{"formula": "porous OSG (SiCOH) with CH3/Si = 2/3 (Si27C18O45H54 cell)", "case": "reaction Si-CH3 + NH3 → Si-NH2 + CH4 of one molecule with one Si-CH3 bond, at one 1.84 Å bond picked for a low transition state and for a low product, with the attacked Si bonded to 3 O and 1 C, and the leaving C to 3 H and 1 Si at angles of 111°, 111° and 111° to the bond", "xc": "r²SCAN on r²SCAN+rVV10 geometries", "remark": "barely checked against measurements; the glass is a bond-switching model; probably about 0.2 eV too low, to judge by coupled cluster on molecules", "energy of the transition state with respect to the separated reactants (free molecule and glass) [eV]": 2.12, "transition-state energy above the molecule's lowest state beside the bond [eV]": 2.36}
{"formula": "non-crystalline SiO2 with 4.1 F atoms per square nanometre", "case": "etch step (*O)2SiF2 + Cl(g) → (*O)SiClF2 + *O• (Cl• breaking the Si-O back bond, from the Si side; once the site has reacted with 1 HF), starting geometry around one Si atom: Si-F bonds of 1.56 and 1.57 Å, Si-O bonds of 1.60 and 1.60 Å, in a cell of 1.45 nm²", "xc": "HSE06-D3(BJ)//r²SCAN+rVV10", "remark": "this method missed its lab check on barriers; one patch of a glass that a learned potential made; one site of one small amorphous model; semilocal DFT tends to lower or remove radicals' barriers; the surface is metastable, as it has a lower form; without the halogen atom's spin-orbit coupling", "transition-state energy relative to the separated reactants [eV]": 1.11}
{"formula": "bare Cu(111)", "case": "reaction RuCp2 → C10H9Ru* + H* (by C-H scission; RuCp2 = bis(cyclopentadienyl)ruthenium) at a full inhibitor layer of butanethiol (bound by BuSH → C4H9S* + ½ H2; 6.1 per nm²), 1.48 nm² cell", "xc": "rev-vdW-DF2//r²SCAN+rVV10", "remark": "not checked against measurements; a surface atom is drawn up, over an unknown barrier; from a constrained structure, not a true saddle", "transition-state energy relative to the separated reactants [eV]": 4.18, "activation barrier from the adsorbed state [eV]": 4.53, "change in transition-state energy due to the inhibitor (inhibited − uninhibited, most favorable site on each) [eV]": 3.71}
{"formula": "a-Al2O3 with an OH site density of 7.2 sites/nm²", "case": "reaction O-H* + Mo(PhEt)2 → O-Mo(PhEt)(PhEt·H)* (Mo(PhEt)2 = bis(ethylbenzene)molybdenum) at a full inhibitor layer of aniline (bound by aniline + OH* → C6H6N* + H2O; 4.5 per nm²), simulation cell cross-section 1.11 nm²", "xc": "rev-vdW-DF2//r²SCAN+rVV10", "remark": "not checked against measurements; a structure isn't fully relaxed; a surface atom is drawn up, over an unknown barrier; from a constrained structure, not a true saddle; one patch of a glass that a learned potential made; the slab has a lower form", "transition-state energy relative to the separated reactants [eV]": 8.90, "change in transition-state energy due to the inhibitor (inhibited − uninhibited, most favorable site on each) [eV]": 8.44}
{"formula": "clean TiN (100) facet", "case": "reaction RuO4 → RuO3* + O* at a full inhibitor layer of bis(dimethylamino)dimethylsilane (bound by SiMe2(NMe2)2 → SiC4H12N* + C2H6N*; 1.1 per nm²), less one molecule per cell,, simulation cell cross-section 1.78 nm²", "xc": "optB88-vdW//r²SCAN+rVV10", "remark": "not checked against measurements; from a constrained structure, not a true saddle; its electronic state is in doubt; other bonds change too", "transition-state energy relative to the separated reactants [eV]": -6.61, "change in transition-state energy due to the inhibitor (inhibited − uninhibited, most favorable site on each) [eV]": -0.54}
{"formula": "a-MgSiO3", "case": "reaction Mg-O + H2O → Mg-OH + H-O of one molecule with one Mg-O bond, a single bond of length 1.91 Å selected for low TS energy, target Mg bound to 5 O, departing O bound to 1 Si plus 2 Mg at 88° and 170° from the bond", "xc": "rev-vdW-DF2 on r²SCAN+rVV10 geometries", "remark": "barely checked against measurements; a learned potential made the glass; other bonds change too; probably about 0.2 eV too low, to judge by coupled cluster on molecules; the search is unsure in glasses with a metal; the attacked bond doesn't fully break", "energy of the transition state with respect to the separated reactants (free molecule and glass) [eV]": -0.82}
{"formula": "clean ruthenium (0001) surface", "case": "reaction Ru(tmm)(CO)3 → Ru(tmm)(CO)3* (between the inhibitors; Ru(tmm)(CO)3 = tricarbonyl(trimethylenemethane)ruthenium) at a full inhibitor layer of benzaldehyde (bound by benzaldehyde → C7H5O* + ½ H2; 2.5 per nm²), less one molecule per cell,, simulation cell cross-section 1.57 nm²", "xc": "optB88-vdW//r²SCAN+rVV10", "remark": "not checked against measurements; the inhibitors move aside, over an unknown barrier; the top may be a constrained point on the way into the layer", "transition-state energy relative to the separated reactants [eV]": -0.35, "activation barrier from the adsorbed state [eV]": 0.52}
{"formula": "clean molybdenum (110) surface", "case": "reaction Mo(NtBu)2(NMe2)2 → Mo(NtBu)2(NMe2)* + NMe2* (Mo(NtBu)2(NMe2)2 = bis(tert-butylimido)bis(dimethylamido)molybdenum) at a full inhibitor layer of ethanol (bound by EtOH → C2H5O* + ½ H2; 5.9 per nm²), less one molecule per cell,, simulation cell cross-section 1.54 nm²", "xc": "rev-vdW-DF2//r²SCAN+rVV10", "remark": "not checked against measurements; a lower path may exist; from a constrained structure, not a true saddle; the inhibitors move aside, over an unknown barrier; the reference layer relaxed to a lower form", "transition-state energy relative to the separated reactants [eV]": 1.92, "activation barrier from the adsorbed state [eV]": 2.57, "change in transition-state energy due to the inhibitor (inhibited − uninhibited, most favorable site on each) [eV]": 5.94}
{"formula": "clean tungsten (110) surface", "case": "reaction Hf(NMe2)4 → Hf(NMe2)3* + NMe2* (Hf(NMe2)4 = tetrakis(dimethylamido)hafnium) at a full inhibitor layer of HCOOH (bound by HCOOH → CHO2* + ½ H2; 7.4 per nm²), simulation cell cross-section 1.48 nm²", "xc": "r²SCAN+rVV10", "remark": "not checked against measurements; from a constrained structure, not a true saddle; the inhibitors move aside, over an unknown barrier", "transition-state energy relative to the separated reactants [eV]": 2.50, "activation barrier from the adsorbed state [eV]": 3.72, "change in transition-state energy due to the inhibitor (inhibited − uninhibited, most favorable site on each) [eV]": 6.09}
{"formula": "clean TiSi2(001) with the C54 structure", "case": "reaction MoO2Cl2 → MoO2Cl* + Cl* at a full inhibitor layer of ethanol (bound by EtOH → C2H5O* + H*; 5.1 per nm²), less one molecule per cell,, simulation cell cross-section 1.57 nm²", "xc": "optB88-vdW//r²SCAN+rVV10", "remark": "not checked against measurements; an unconfirmed saddle; other bonds change too; the inhibitors move aside, over an unknown barrier; the slab has a lower form", "transition-state energy relative to the separated reactants [eV]": -1.10, "activation barrier from the adsorbed state [eV]": 0.77}
{"formula": "hydroxylated monoclinic ZrO2(-111), with 4.5 bridging OH per nm²", "case": "reaction O-H* + MoCl5 → O-MoCl4* + HCl at a full inhibitor layer of acetylacetone (enol) (bound by Hacac + OH* → C5H7O2* + H2O; 3.0 per nm²), 1.33 nm² cell", "xc": "HSE06-D3(BJ)//r²SCAN+rVV10", "remark": "not checked against measurements; an unconfirmed saddle", "transition-state energy relative to the separated reactants [eV]": 1.02, "change in transition-state energy due to the inhibitor (inhibited − uninhibited, most favorable site on each) [eV]": 3.46}
{"formula": "OH-terminated a-WO3 (4.1 OH/nm²) as a model for tungsten native oxide", "case": "reaction O-H* + Hf(NMe2)4 → O-Hf(NMe2)3* + HNMe2 (Hf(NMe2)4 = tetrakis(dimethylamido)hafnium) at a full inhibitor layer of acetic acid (bound by AcOH + OH* → C2H3O2* + H2O; 3.4 per nm²), less one molecule per cell,, simulation cell cross-section 1.46 nm²", "xc": "HSE06-D3(BJ)//r²SCAN+rVV10", "remark": "not checked against measurements; from a constrained structure, not a true saddle; its electronic state is in doubt; may be too low, as electrons probably enter the slab's coarsely sampled conduction band; one patch of a glass that a learned potential made; the constraint may raise the top", "transition-state energy relative to the separated reactants [eV]": -0.36, "activation barrier from the adsorbed state [eV]": 1.09, "change in transition-state energy due to the inhibitor (inhibited − uninhibited, most favorable site on each) [eV]": 0.89}
{"formula": "a-Si3N4 slab terminated by NH2 (4.3 nm⁻²) and NH (4.3 nm⁻²)", "case": "reaction [C5H7O2]* + Hf(MeCp)2Me2 → Me* + [C5H7O2]Hf(MeCp)2Me (Hf(MeCp)2Me2 = dimethylbis(methylcyclopentadienyl)hafnium) at a full inhibitor layer of acetylacetone (enol) (bound by Hacac + NH2* → C5H7O2* + NH3; 3.4 per nm²), simulation cell cross-section 1.16 nm²", "xc": "rev-vdW-DF2//r²SCAN+rVV10", "remark": "not checked against measurements; from a constrained structure, not a true saddle; its edge-sharing tetrahedra may be unusually reactive; one patch of a glass that a learned potential made; the slab has a lower form", "transition-state energy relative to the separated reactants [eV]": 3.66, "activation barrier from the adsorbed state [eV]": 4.35}
{"formula": "low-k organosilicate glass (SiCOH) with a 1:3 CH3:Si ratio (Si30C10O55H30 supercell)", "case": "reaction Si-O + H2 → Si-H + H-O of one molecule with one Si-O bond, at a typical Si–O–Si linkage of 132°, breaking bond 1.61 Å, target Si bonded to 4 O, leaving O to 2 Si", "xc": "r²SCAN+rVV10", "remark": "barely checked against measurements; the glass is a bond-switching model; probably about 0.2 eV too low, to judge by coupled cluster on molecules", "energy of the transition state with respect to the separated reactants (free molecule and glass) [eV]": 2.64, "transition-state energy above the molecule's lowest state beside the bond [eV]": 2.73}
{"formula": "amorphous MoO3 with 4.1 OH per nm² (a model of molybdenum's native oxide)", "case": "reaction O-H* + MoO2Cl2 → O-MoO2Cl* + HCl at a full inhibitor layer of (dimethylamino)trimethylsilane (bound by SiMe3(NMe2) + H* → SiC3H9* + C2H7N; 2.7 per nm²), 1.46 nm² cell", "xc": "rev-vdW-DF2//r²SCAN+rVV10", "remark": "not checked against measurements; a surface atom is drawn up, over an unknown barrier; from a constrained structure, not a true saddle; one patch of a glass that a learned potential made; the products lie above the transition state", "transition-state energy relative to the separated reactants [eV]": 0.00, "change in transition-state energy due to the inhibitor (inhibited − uninhibited, most favorable site on each) [eV]": -0.16}
{"formula": "a-HfO2 with an OH site density of 6.7 sites/nm²", "case": "reaction HfCl4 → HfCl3* + Cl* at a full inhibitor layer of 2,2,6,6-tetramethyl-3,5-heptanedione (enol) (bound by Hthd + OH* → C11H19O2* + H2O; 1.7 per nm²), simulation cell cross-section 1.19 nm²", "xc": "ωB97M-V//r²SCAN+rVV10", "remark": "not checked against measurements; from a constrained structure, not a true saddle; one patch of a glass that a learned potential made; the top may be a constrained point on the way into the layer", "transition-state energy relative to the separated reactants [eV]": 0.60, "change in transition-state energy due to the inhibitor (inhibited − uninhibited, most favorable site on each) [eV]": 3.15}
{"formula": "a-Ta2O5 with an OH site density of 4.7 sites/nm²", "case": "reaction [C6H5N]H* + HfCl4 → [C6H5N]HfCl3* + HCl at a full inhibitor layer of aniline (bound by aniline + OH* → C6H6N* + H2O; 3.9 per nm²), simulation cell cross-section 1.27 nm²", "xc": "rev-vdW-DF2//r²SCAN+rVV10", "remark": "not checked against measurements; one patch of a glass that a learned potential made; the slab has a lower form", "transition-state energy relative to the separated reactants [eV]": 1.55, "activation barrier from the adsorbed state [eV]": 2.06, "energy of the adsorbed products relative to the separated reactants [eV]": 1.29, "reaction energy from the separated reactants to the separated products [eV]": 1.23}